Simulation summary

BaPt2In (R-3m)
functional: DFT-r2SCAN
remark: metallic, and in good metals electrons carry most of the heat
electron thermal conductivity ke at 300 K (WF law): 41 W/(m·K)
Pugh's ductility index (B/G): 2.42
longitudinal speed of sound: 3.11 km/s
shear sound velocity: 1.60 km/s
Debye-averaged speed of sound: 1.80 km/s
Debye characteristic temperature: 181 K
minimum lattice thermal conductivity: 0.40 W/(m·K)

MnCoAlSi (Pmmm)
functional: DFT-r2SCAN
Im ε_inter at ħω = 3 eV: 12
Im ε_inter at ħω = 5 eV: 7.1

Hf6VBi2 (P-62m)
functional: DFT-r2SCAN
cell volume per atom: 22 Å^3/atom

Ta2VPt3 (Pmma)
functional: DFT-r2SCAN
ρλ product along the least favorable axis: 25.0 ×10⁻¹⁶ Ω m²

BaAlSbS4 (P21/m)
functional: r2SCAN+rVV10 shifted to the HSE06 gap
n(589 nm) at 5° from c: 2.47
refractive index at 589 nm for light polarized along b: 2.52
index of refraction at 589 nm approximately perpendicular to the bc-plane: 2.53

C18H15N3O4 (P-1)
functional: r2SCAN+rVV10
average Bader volume per C atom: 9.6 Å³
average Bader volume per H atom: 6.3 Å³
average Bader volume per O atom: 15.9 Å³
average Bader volume per N atom: 12.4 Å³

Y2Fe2C3 (C2/m)
functional: DFT-r2SCAN
Fe–C nearest-neighbor distance: 1.84 Å
Y–C nearest-neighbor distance: 2.46 Å

C11H9BrN2O2 (P-1)
functional: r2SCAN+rVV10
me* at 4° from [1−11]: 2.1 m₀
electron effective mass along a direction 25° from [100]: 7.4 m₀
me* at 10° from [1−1−1]: 34 m₀

SF6 (C2/m)
functional: r2SCAN+rVV10
stiffness coefficient c46: -1.5 GPa

Sc5Ru2 (C2/c)
functional: DFT-r2SCAN
shear modulus μ: 26.3 GPa
Young's modulus: 71.2 GPa
lateral contraction ratio ν: 0.35
ρ_calc: 4.86 g/cm³
hydrostatic bulk modulus: 79.0 GPa
Ranganathan–Ostoja-Starzewski anisotropy index: 1.1

ScNi2Zn10 (Cmcm)
functional: DFT-r2SCAN
Sc 3d PDOS at EF (states/eV/Sc atom): 1.30
Ni 3d PDOS at EF (states/eV/Ni atom): 0.53
Zn 3d PDOS at EF (states/eV/Zn atom): 0.010

KLiBe2As2 (P-3m1)
functional: DFT-r2SCAN
CBM effective mass: 0.62 m₀